Compound  Space group  System  Method  Result  observed
Ge$_5$SiN$_8$  I$\bar{4}$, #82  -  DFT (PBE)  lattice constant a 6.830 Å; lattice constant c 6.768 Å  -
Zn$_5$S$_3$Se$_2$  C2, #5  -  DFT (PBEsol)  lattice constant a 12.21 Å; lattice constant b 5.466 Å; lattice constant c 8.639 Å; density 4.729 g/cm³; mean distance to the nearest neighbour 2.343 Å; mean distance from Se to its 4 nearest neighbours 2.430 Å  -
HfSiC$_2$  Cm, #8  substitutional aluminum impurity at the silicon site (AlSi) (site 1 of 4), 1-in-12 replacement  DFT (PBEsol)  lattice constant a 5.735 Å; lattice constant b 3.311 Å; lattice constant c 22.14 Å; mean distance from the doped site to its 4 nearest neighbours 2.069 Å; change in volume per atom 0.422 %  -
Cd$_4$S$_3$Se  Pmm2, #25  -  DFT (r2SCAN)  lattice constant a 4.202 Å; lattice constant b 8.408 Å; lattice constant c 5.935 Å  -
Cd$_3$ZnO$_4$  P$\bar{4}$3m, #215  -  DFT (PBE)  lattice constant a 4.994 Å; density 6.221 g/cm³; mean distance to the nearest neighbour 2.089 Å; mean distance from Cd to its 4 nearest neighbours 2.217 Å  -
1T-HfS$_2$  -  at a (0001) biaxial strain of +3%  PBE+D3(BJ)  lattice constant a 3.706 Å; lattice constant c 5.686 Å  unstrained HfS2 (CdI2 type, P-3m1): a = 3.625, c = 5.846 Å
CoCl$_2$  -  2D form  DFT (PBE)  lattice constant a 3.548 Å; lattice constant b 6.152 Å; mean distance to the nearest neighbour 2.442 Å; height between the outermost atoms 2.654 Å; mean distance from Cl to its 3 nearest neighbours 2.442 Å  -
MnK$_2$S$_2$  Ibam, #72  substitutional barium impurity at the potassium site (BaK), 25% Ba substitution  DFT (PBEsol)  lattice constant a 6.674 Å; lattice constant b 12.77 Å; lattice constant c 6.013 Å; mean distance from the doped site to its 10 nearest neighbours 3.362 Å; change in volume per atom -2.281 %  -
Cr$_4$S$_3$Se$_3$  R3, #146  -  DFT (r2SCAN)  lattice constant a 6.112 Å; lattice constant c 17.23 Å  -
CdB$_2$ZrO$_6$  R$\bar{3}$, #148  -  DFT (PBE)  lattice constant a 4.960 Å; lattice constant c 15.98 Å  -
TiBi$_2$MgS$_6$  R3, #146  substitutional zinc impurity at the bismuth site (ZnBi) (site 2 of 2), 1-in-6 replacement  DFT (PBEsol)  lattice constant a 6.589 Å; lattice constant c 17.04 Å; mean distance from the doped site to its 6 nearest neighbours 2.563 Å; change in volume per atom -3.451 %  -
WSSe  -  2D form  DFT (PBEsol)  lattice constant a 3.208 Å; height between the outermost atoms 3.244 Å  -